Calculated properties

When a complex of indium replacing hafnium and tantalum replacing hafnium in m-HfO2 (charge -1, spin 1/2, about C1 symmetry, nucleus: Hf with 7 O at 2.04 to 2.24 Å, 3.41 Å from the atom with the most spin) is calculated with HSE06 hybrid DFT, the spin density integrated over the atom's Voronoi cell is 0.008 electrons, the site-projected net spin of s character (PAW sphere) is 0.001 electrons and the atomic d spin population ρ_d (PAW sphere) is 0.007 electrons.

We ran harmonic transition-state theory on rev-vdW-DF2 on the reaction SiIN(C(CH3)(NCH3))(CH3)* → Me-amd* + SiI* on Sc/Si-terminated ScSi(010) (axes c < a < b) (Me-amd: N,N'-dimethylacetamidinate) (remark: this method missed its lab check on barriers; the path may rise further; the barrier may be far too high, as the path may not begin at the reactant's lowest pose; only an estimate, as no saddle converged; further bonds break past the saddle) and found that its log10 of the forward rate coefficient in s⁻¹ at 200 °C is 0.7, its log10 of the forward rate coefficient in s⁻¹ at 300 °C is 2.7, its log10 of the forward rate coefficient in s⁻¹ at 400 °C is 4.2 and its lg(k_rev/s⁻¹) at 300 °C, site-normalised, unit coverages is -10.1.

When Al(acac) adsorbed on Al-terminated NiAl(100) (acac: acetylacetonate) is calculated with rev-vdW-DF2, the minimum Al-Al bond length between adsorbate and surface is 2.75 Å, the smallest bond length between C of the adsorbate and Al of the surface is 2.17 Å, the smallest bond length between O of the adsorbate and Al of the surface is 1.85 Å, the longest C-C bond length in the adsorbate is 1.52 Å, the longest Al–O bond in the adsorbed species is 1.94 Å and the longest C–O bond in the adsorbed species is 1.50 Å.

When the dissociation of adsorbed MoO2I2 into adsorbed MoOI2 and O on Zn-precovered Mo(110) (14.3 Zn atoms per nm²) (simulation cell of 1.12 nm² in the surface plane) is calculated with r2SCAN+rVV10//rev-vdW-DF2 (remark: the same calculation in rev-vdW-DF2 missed its lab check on clean surfaces' barriers; an adsorbed state may be short-lived; it may split as it lands; DFT didn't follow the whole path), the activation energy from the adsorbed reactant is 1.20 eV.

When *BHOC(CF3)(CHC(CF3)(O)) dissociation to *hfac + *BH on Rh(100) (hfac: hexafluoroacetylacetonate) is calculated with RPBE//rev-vdW-DF2 (remark: not checked against measurements), the reaction energy relative to isolated adsorbed species, without coadsorbate interactions is -0.40 eV.

We ran HSE06 ΔSCF on r2SCAN+rVV10 geometries on an N atom (bonded to 2 C and Hf; accepting an H bond from N; one of 3 alike) of intact adsorbed Hf(NMe2)4 on AlN(10-10) with one NH2 on each surface Al atom and one H on each surface N atom (surface coverage 1.08 nm⁻²) (remark: not checked against measurements) and found that its N 1s binding energy shift relative to N bonded to 2 C and one Hf in gas-phase TDMAH is -1.45 eV.

We ran r2SCAN+rVV10 on r2SCAN geometries on a single Ge interstitial in amorphous SiOₓ, x = 1.5 (net charge +2, Fermi energy at midgap, cell average over ground-state sites) (remark: not checked against measurements; the glass is a bond-switching model) and found that its solution energy referenced to bulk Ge is 5.10 eV and its solution energy with a gas-phase Ge atom as reference is 1.04 eV.

We ran r2SCAN meta-GGA on Mg on Si's site next to Zr on Si's site in α-quartz SiO2 (P3221) (charge -2) (remark: such values missed their lab check) and found that its O 1s initial-state CLS (binding-energy scale, perfect-crystal reference) of one atom at a distance of 1.0 Å from the defect centre is -3.75 eV, its O 1s initial-state CLS (binding-energy scale, perfect-crystal reference) of one atom at a distance of 2.2 Å from the defect centre is -3.70 eV, its O 1s initial-state CLS (binding-energy scale, perfect-crystal reference) of one atom at a distance of 2.6 Å from the defect centre is -2.39 eV, its O 1s initial-state CLS (binding-energy scale, perfect-crystal reference) of one atom at a distance of 2.7 Å from the defect centre is -3.87 eV, its O 1s initial-state CLS (binding-energy scale, perfect-crystal reference) of one atom at a distance of 3.0 Å from the defect centre is -2.23 eV and its O 1s initial-state CLS (binding-energy scale, perfect-crystal reference) of one atom at a distance of 3.1 Å from the defect centre is -3.81 eV.

When an unsupported (11-20) film of hexagonal (P-3m1) La2O3, 8 cation layers thick (orientation given for a 3.9 × 3.9 × 6.1 Å bulk cell, each surface carrying 4 adsorbed H2O per 41 Å²) is calculated with r2SCAN+rVV10 (remark: not checked against measurements; some molecules are loosely bound and turn easily; sensitive to the arrangement of H), the ECoN in cation layer 7 (numbered from the side with the higher vacuum level) is 6.1 and the ECoN in cation layer 8 (numbered from the side with the higher vacuum level) is 6.1.

When interstitial H in amorphous In-Al-Zn oxide (In:Al:Zn = 3:1:2) (mean over samples) is calculated with HSE06 (relaxed in HSE06) (remark: a learned potential made the glass; not checked against measurements; the RPA puts such levels lower in energy; some of its traps are shallow in r2SCAN, and may ionise in a larger cell), the E_CBM − ε(+1/-1), each charge state in its own ground-state site is -0.54 eV.

We ran PBEsol ΔSCF on HSE06 geometries on an N atom (bonded to 1 H at 1.01 Å, 1 Al at 1.91 Å and 2 Ga at 1.97 Å; bonded to the added H; 1.3 Å into the Al0.25Ga0.75N from the interface at the N face (000-1) of GaN) at interstitial H (charge +1; 2.3 Å into the Al0.25Ga0.75N from the interface at the N face (000-1) of GaN) in a stack of pseudomorphic Al0.25Ga0.75N/GaN(0001) (remark: atoms' shifts narrowly missed their lab check; one small model of the interface; the alloy is an ordered stand-in; includes this model's interface dipole) and found that its N 1s CLS vs. the mean BE in the defect-free GaN interior is 1.03 eV, its initial-state N 1s CLS vs. the mean line of the defect-free GaN interior is 0.51 eV and its screening contribution to the N 1s core-level shift, referenced to the average inside the GaN without the defect is 0.52 eV.

When the step Al(CH3)2* + CuI* → Al(CH3)2I* + Cu* on θ-CuAl2(101) terminated by Al/Cu is calculated with harmonic transition-state theory on rev-vdW-DF2 (remark: this method missed its lab check on barriers), the log10 of the forward rate constant in s⁻¹ at 200 °C, per site at unit coverages is 8.3, the log10 of the forward rate constant in s⁻¹ at 300 °C, per site at unit coverages is 8.7 and the log10 of the forward rate constant in s⁻¹ at 400 °C, per site at unit coverages is 9.0.

When the aqueous cleavage of the Hf-O bond of Hf(OH)3-OHf(OH)3 (a cluster model of HfO2) by H3PO4 (2 further explicit waters, etchant at 1 mol/L, a path on which the metal first binds the new group) is calculated with ωB97M-V/SMD//B3LYP-D4 (remark: this method missed its lab check; the metal has fewer neighbors than in many solids, so may react far more easily than its film; the metal may hold too few waters; ωB97M-V's barriers on metals are below measured ones; forms with a further bridge, which can be much lower, were left out), the gas-phase electronic component of the free-energy barrier at 25 °C is 109.2 kJ/mol, the continuum solvation contribution to the Gibbs energy of activation at 25 °C is -53.8 kJ/mol, the zero-point correction to the Gibbs free energy barrier at 25 °C is -2.8 kJ/mol, the thermal enthalpy part of the Gibbs energy barrier at 25 °C is -1.0 kJ/mol and the entropy correction (-TΔS) to the Gibbs activation energy at 25 °C is 0.4 kJ/mol.

When the reaction Si2H6(g) → SiH3* + SiH3* (dissociative adsorption; SiH3 goes to the In adatom and SiH3 to the In rest atom) at an adatom and the nearest rest atom (bare In and bare In) on clean InN(0001)-2×2 with In adatoms (1.30 nm² cell) is calculated with r2SCAN+rVV10 (remark: not checked against measurements; its electronic state is in doubt; the surface has already gained unpaired spins), the adsorption energy before reaction (negative if bound) is -0.64 eV.

We ran transition-state theory on RPBE with PBEsol's prefactor on a Pd monomer at a close-packed step on V(110) (remark: the same calculation in r2SCAN+rVV10 missed its lab check on barriers) and found that its per-path rate constant for interlayer hopping down the step at 25 °C is 4e-06 s⁻¹, its per-path rate constant for interlayer hopping down the step at 100 °C is 0.014 s⁻¹, its per-path rate constant for interlayer hopping down the step at 250 °C is 160 s⁻¹ and its per-path rate constant for interlayer hopping down the step at 400 °C is 28000 s⁻¹.

We ran RPBE on interstitial F at the coincidence interface of Al-terminated θ-CuAl2(001) with Ti(0001) (solute coverage 1 atom per 1.08 nm², 3:15 coincidence cell, 15° rotation, Ti strained 0.1% and -3.6%) (remark: the same calculation in r2SCAN missed its lab check; an idealized interface, with no sites tried inside the Ti; the partner has distorted; may depend strongly on the coverage; the interface was relaxed in a higher electronic state; the conductor would break within itself first; the fracture surfaces are metastable) and found that its solute-induced change in the work of separation per solute atom in the Rice-Wang model, solute on the Ti side after fracture (negative = embrittling) is -1.92 eV.

When an In atom (bonded to 5 O and 1 H; to 5 O without the defect; 1.93 Å from the defect) at interstitial H (charge -1; as H on metal; nearest metals Zn at 1.6 Å, In at 1.9 Å, Zn at 2.2 Å, In at 3.2 Å and In at 3.2 Å) in In-Zn-O in the amorphous phase (In:Zn at. ratio 1:1) is calculated with r2SCAN meta-GGA (remark: not checked against measurements; a learned potential made the glass; usually not the lowest form at this charge; without the cell's charged background, about 0.2 eV higher per unit of positive charge; with the core hole its sign may differ), the In 1s XPS binding energy shift (initial-state approximation) referenced to the mean of all In sites in the defect-free film is -0.04 eV and the initial-state indium 1s core-electron binding energy minus that of the same atom without the defect is -0.38 eV.

When an H atom (neighbours In at 1.77 Å (which has 5 O); nearest O at 2.49 and 2.65 Å) at interstitial H (charge -1; as H on metal; nearest metals In at 1.8 Å, Ga at 2.5 Å, Ga at 2.8 Å, Ga at 2.9 Å and Ga at 3.0 Å) in In-Ga-O in the amorphous phase (In:Ga at. ratio 2:1) is calculated with LAK on r2SCAN geometries (remark: such values missed their lab check, which had only other elements; a learned potential made the glass; usually not the lowest form at this charge; includes a lasting rearrangement of the glass), the ²H quadrupole coupling constant C_Q is 0.057 MHz and the asymmetry parameter η of the electric field gradient tensor is 0.11.

When an extra Ge atom in amorphous TiO2 (charge +4, Fermi level at mid-gap, mean over cells' lowest sites) is calculated with r2SCAN meta-GGA (remark: not checked against measurements; a learned potential made the glass), the solution energy referenced to bulk Ge is -3.32 eV and the solution energy with a gas-phase Ge atom as reference is -7.20 eV.

When Hf0.5Zr0.5O2:Ce (Pca2₁, Ce on 6.25% of cation sites) (ε = +3% (biaxial), (001) film, Hf15Zr15Ce2O64 SQS supercell, uniform P reversal along the tetragonal-mediated path) is calculated with r2SCAN meta-GGA (remark: not checked against measurements; the tetragonal structure is no minimum here, so the path may pass by others), the energy of the switched state relative to the initial state, with the dopant sites unchanged is 3.2 meV per formula unit and the ½ΔP on switching, c-axis component is 34.5 μC/cm².

We ran r2SCAN meta-GGA on a Ga atom (with a share of the trapped electrons; neighbours O at 1.88, 1.89, 2.12 and 2.14 Å; nearest metal In at 2.71 Å; 1.95 Å from the defect) at an O vacancy (charge 0; the missing O was bonded to 2 In and 2 Ga; nearest metals In at 1.9 Å, Ga at 1.9 Å, Ga at 2.4 Å, In at 2.4 Å and In at 3.6 Å) in amorphous In-Ga-Zn-O (In:Ga:Zn = 2:3:1) (remark: a learned potential made the glass) and found that its n_s(defect) − n_s(no defect) within the same atom's sphere is 0.08.

When an O atom (bonded to 3 Hf at 2.02 to 2.21 Å; 2.2 Å from the defect's centre; 4.1 Å into the amorphous HfO2 from the interface) at an O vacancy (charge +2; 3.1 Å into the amorphous HfO2 from the interface) in a stack of non-crystalline HfO2 on top of a single MoS2 monolayer is calculated with PBEsol ΔSCF on HSE06+D3(BJ) geometries (remark: atoms' shifts narrowly missed their lab check; one small model of the interface), the E_B(O 1s, with defect) − E_B(O 1s, same atom without defect) is 0.78 eV, the initial-state part of the defect-induced O 1s BE shift (same atom, with vs. without the defect) is 0.87 eV and the final-state term of ΔE_B(O 1s) relative to the same atom in the defect-free model is -0.09 eV.

We ran HSE06 on r2SCAN geometries on Tl-doped GaAs (F-43m, 6.25% of Ga sites substituted, 1.4×10²¹ cm⁻³) (neutral dopants on a regular lattice, r2SCAN cell of the dopant-free crystal, SOC off) (remark: not checked against measurements) and found that its v_doped/v_undoped (conduction band velocity, supercell folding corrected, at the filling level for one electron per dopant) is 1, its unfolded CB spectral weight at E_F assuming 1 e⁻ per dopant is 96 %, its thallium admixture in the conduction band at the level reached if each dopant gave one electron is 7.1 % and its projection of the pristine host conduction band onto the atom the dopant replaces, at the Fermi energy assuming one electron per dopant is 3.9 %.

We ran optB88-vdW//rev-vdW-DF2 on the dissociation of adsorbed Al(CH3CH(CH2)CH3)3F into adsorbed Al(CH3CH(CH2)CH3)3 and adsorbed F on Al-terminated D0₂₃-ZrAl3(110) (remark: the same calculation in rev-vdW-DF2 missed its lab check; only an estimate, as no saddle converged; a reactant or product has no intact minimum) and found that its activation energy from the adsorbed reactant is 0.81 eV.

We ran rev-vdW-DF2//r2SCAN+rVV10 on BF3 adsorbed on bare rutile SnO2(110) (coverage 0.78 per nm², reacted: split into BF2 (on O and Sn) and F (on Sn), 1 B-F bond opened) (remark: not checked against measurements; depends on the slab's thickness; other products may be lower) and found that its energy of reactive adsorption from the gas phase, negative for exothermic adsorption is -1.79 eV.

We ran one-shot HSE06 on r2SCAN+rVV10 orbitals and geometries on an isolated slab with 6 metal-atom layers built from bulk P21/c ZrO2 in the (-111) orientation (2 H2O adsorbed per face, 2 Gd for Zr and 1 O vacancy per 44 Å² cell, dopants in the middle layers) (remark: not checked against measurements; sensitive to the arrangement of H; the k-mesh can miss a band edge; 4f levels left out) and found that its ionization energy (IE) on the side with the higher vacuum energy is 7.40 eV, its ionization energy of the surface with the lower vacuum level is 6.92 eV, its depth of the conduction band minimum below the higher of the two surface vacuum levels is 2.36 eV, its electron affinity of the surface with the lower vacuum level is 1.88 eV and its calculated band gap (counting any surface states) is 5.04 eV.

We ran r2SCAN meta-GGA on Be on Ga's site next to interstitial F in wurtzite GaN (P63mc) (charge -1, Cs symmetry, local vibrational mode: the 3rd highest of 7, mostly of atoms other than the defect's F and Be) (remark: may lie within the host's longitudinal optical band) and found that its squared amplitude of the normalised mass-weighted eigenvector on one N atom at a distance of 1.79 Å from the defect Be is 0.38, its squared amplitude of the normalised mass-weighted eigenvector on one N atom at a distance of 1.80 Å from the defect Be is 0.38 and its proportion of the vibrational mode's kinetic energy localised on the fluorine of the defect is 0.03.

We ran HSE06 ΔSCF on r2SCAN geometries on a complex of carbon replacing nitrogen and carbon replacing nitrogen in Si2N2O (Cmc2_1, orthorhombic) (charge +2, atom: Si with 1 O at 1.58 Å, 1 N at 1.65 Å and 2 C at 1.75 to 1.94 Å, 1.8 Å from the defect) (remark: such values missed their lab check; the frozen core may make Si's shifts 10 to 20% too large) and found that its Si 2p core-level shift relative to the perfect crystal is 1.18 eV.

When a free-standing 0.84 nm thick (100) film of PdSi (Pnma, orthorhombic) (12 atomic layers thick, Si surface and Pd subsurface layers on each side, 0.97 Å apart before relaxation) is calculated with PBEsol on rescaled r2SCAN geometries (remark: this method missed its lab check on elements' work functions), the work function is 4.89 eV.

When interstitial Au in MgZnO2 (Pmc21) (an ordered alloy) is calculated with HSE06 hybrid DFT (remark: a lower state may be missing; a further charge may be stable; this method missed its lab check), the lower end of the stable charge-state range is 0.00 e.

When a Ga atom (neighbours O at 1.87, 1.90, 1.91, 1.92 and 2.30 Å; nearest metal Zn at 2.75 Å) in Ga-Zn-O in the amorphous phase (Ga:Zn at. ratio 1:5) (pristine structure from quench run 7) is calculated with LAK ΔSCF on r2SCAN geometries (remark: not checked against measurements; a learned potential made the glass), the gallium 2p core-level binding energy minus its mean value in the film without defects is 0.21 eV.

When the aqueous cleavage of the In-N bond of InCl2(H2O)-NHIn(OH)2(H2O) (a cluster model of InN) by HF2⁻ (3 further explicit waters, etchant at 1 mol/L, an alternative to the lowest path found, a path on which the metal first binds the new group) is calculated with LC-ωPBE-D3(BJ)/SMD//B3LYP-D4 (remark: this method missed its lab check; the metal has fewer neighbors than in many solids, so may react far more easily than its film; the metal may hold too few waters; ωB97M-V's barriers on metals are below measured ones; forms with a further bridge, which can be much lower, were left out), the ΔG‡(25 °C, largest rise from reactants or any earlier minimum) is 74.2 kJ/mol.